Sc4Ag2TlAl in No. 166 by r²SCAN → mass per unit volume 6.273 g/cc, mean NN distance 2.904 angstrom, a-axis length 4.880 angstrom, c lattice constant 24.14 angstrom, average distance from the Tl site to its 8 nearest neighbors 3.018 angstrom
FrAgCu2S2 in C2/m by GGA-PBEsol → mass per unit volume 5.089 g/cc, mean NN distance 2.427 angstrom, a-axis length 9.738 angstrom, lattice parameter b 5.285 angstrom, c lattice constant 6.622 angstrom, angle between the a and c axes of the conventional cell 91.37 deg
RuRh4Ni in No. 38 by GGA-PBEsol → mass per unit volume 12.12 g/cc, mean NN distance 2.609 angstrom, a-axis length 4.264 angstrom, lattice parameter b 2.674 angstrom, c lattice constant 13.74 angstrom, average distance from the Rh site to its 12 nearest neighbors 2.646 angstrom
Y2Ge2Te7 in No. 12 by GGA-PBEsol → mass per unit volume 5.402 g/cc, mean NN distance 2.698 angstrom, a-axis length 10.50 angstrom, lattice parameter b 11.08 angstrom, c lattice constant 6.487 angstrom, angle between the a and c axes of the conventional cell 97.73 deg
Ca4As2ClI in No. 166 by HSE → mass per unit volume 3.364 g/cc, mean NN distance 2.995 angstrom, a-axis length 4.343 angstrom, c lattice constant 42.83 angstrom, average distance from the As site to its 6 nearest neighbors 2.900 angstrom
Sc2MnPt9 in No. 139, I4/mmm ordered phase, 56% dissimilar pairs by r²SCAN → mass per unit volume 16.97 g/cc, mean NN distance 2.783 angstrom, a-axis length 5.602 angstrom, c lattice constant 23.70 angstrom
HfTiIr4Zn2 in No. 107 by r²SCAN → mass per unit volume 15.77 g/cc, mean NN distance 2.664 angstrom, a-axis length 6.216 angstrom, c lattice constant 12.28 angstrom
Sm3InO in No. 221 by GGA-PBEsol → mass per unit volume 8.230 g/cc, mean NN distance 2.651 angstrom, a-axis length 4.897 angstrom, average distance from the Sm site to its 2 nearest neighbors 2.448 angstrom